Simulation summary

Crystal, Case, Functional, Remark, Unrelaxed removal energy of neutral SiCl (all atoms fixed) [eV]
"Si(100)-(2×1), with one Cl on each dimer atom", "recoil ejection of SiCl from the surface, kick along the outward normal to the group SiCl as a whole, which has 3 Si-Si bonds to the surface and whose Si lies 1.94 Å below the highest atom, 1.18 nm² cell at 0 K", r²SCAN, this method missed its lab check on differences between elements' cohesive energies, 6.23